First-principles data

[r2SCAN+rVV10] zinc blende AlN with Zn on 4.17% of the cation sites and Ti on 4.17% of the cation sites, stress-free, one quasi-random Al44Zn2Ti2N48 cell: average effective coordination number of N = 4.0, d_mean(N), bond length = 1.895 Å
[r2SCAN+rVV10] wz-Al₀.₇₅Sc₀.₂₅N with a cation-site La concentration of 16.7%, (0001) film, εxx = εyy = -2%, single SQS cell (Al₂₈Sc₁₂La₈N₄₈): average effective coordination number of N = 3.4, d_mean(N), bond length = 1.957 Å
[r2SCAN+rVV10] beryllium and hafnium co-doped AlN, hexagonal BN-like polymorph with planarity enforced, 4.17% and 4.17% of cation sites respectively, zero stress, one Al₄₄Be₂Hf₂N₄₈ special quasirandom structure (SQS): average effective coordination number of N = 4.6, d_mean(N), bond length = 1.946 Å
[r2SCAN+rVV10] magnesium and hafnium co-doped AlN, hexagonal BN-like polymorph with planarity enforced, 16.7% and 16.7% of cation sites respectively, zero stress, one Al₃₂Mg₈Hf₈N₄₈ special quasirandom structure (SQS): average effective coordination number of N = 4.5, d_mean(N), bond length = 2.003 Å
[r2SCAN+rVV10] boron-doped Ga₀.₇₅Sc₀.₂₅N, hexagonal BN-like polymorph with planarity enforced, 4.17% cation-site doping, zero stress, one Ga₃₄Sc₁₂B₂N₄₈ special quasirandom structure (SQS): average effective coordination number of N = 3.4, d_mean(N), bond length = 1.933 Å
[r2SCAN+rVV10] Zn/Zr co-substituted wurtzite GaN with cation-site fractions of 8.33% Zn and 8.33% Zr, (0001) film, εxx = εyy = -2%, single SQS cell (Ga₄₀Zn₄Zr₄N₄₈): average effective coordination number of N = 4.0, d_mean(N), bond length = 1.945 Å
[r2SCAN+rVV10] wurtzite Al₀.₇₅Sc₀.₂₅N:Hf with 18.8% cation-site substitution and 6.25% of cation sites vacant for charge compensation, zero stress, one Al₂₄Sc₁₂Hf₉N₄₈ special quasirandom structure (SQS): average effective coordination number of N = 3.7, d_mean(N), bond length = 1.988 Å
[r2SCAN+rVV10] Ca/Ge co-substituted wurtzite AlN with cation-site fractions of 16.7% Ca and 16.7% Ge, zero stress, one Al₃₂Ca₈Ge₈N₄₈ special quasirandom structure (SQS): average effective coordination number of N = 3.5, d_mean(N), bond length = 1.905 Å
[r2SCAN+rVV10] wz-Al₀.₇₅Sc₀.₂₅N with a cation-site Y concentration of 8.33%, (0001) film, εxx = εyy = 0%, single SQS cell (Al₃₂Sc₁₂Y₄N₄₈): average effective coordination number of N = 3.7, d_mean(N), bond length = 1.951 Å
[r2SCAN+rVV10] wz-Al₀.₆₇Sc₀.₃₃N with a cation-site Ga concentration of 8.33%, (0001) film, εxx = εyy = +2%, single SQS cell (Al₂₈Sc₁₆Ga₄N₄₈): average effective coordination number of N = 3.8, d_mean(N), bond length = 1.966 Å
[r2SCAN+rVV10] Zn/Nb co-doped zinc-blende GaN (33.3% Zn and 16.7% Nb, as fractions of cation sites), zero stress, one Ga₂₄Zn₁₆Nb₈N₄₈ special quasirandom structure (SQS): average effective coordination number of N = 3.8, d_mean(N), bond length = 1.970 Å
[r2SCAN+rVV10] zinc blende AlN with Ca on 12.5% of the cation sites and Hf on 12.5% of the cation sites, stress-free, one quasi-random Al36Ca6Hf6N48 cell: average effective coordination number of N = 3.6, d_mean(N), bond length = 1.934 Å